According to GGA-PBE, BaSnTi₂O₆ in P4/mmm, no. 123 has a theoretical band gap of 1.4 eV. At the GGA-PBEsol level, Ag2PdPbO4 in I-4m2 shows a lattice parameter along the a axis of 4.531 Å, a lattice parameter c of 10.44 Å, a calculated density of 9.191 g/cc, a mean nearest-neighbour (NN) spacing of 2.186 Å, a minimum first-shell distance around Pd of 1.995 Å and a longest Pd bond length in the first coordination shell of 1.995 Å.